[r2SCAN] GaAl2P2Sb (0 1 0) surface (#8), 4.0 Å slab: EA = 3.62 eV
[vdW-DF-cx] NaAlF4 (1 1 0) surface (#63), 7.1 Å slab: EA = 1.62 eV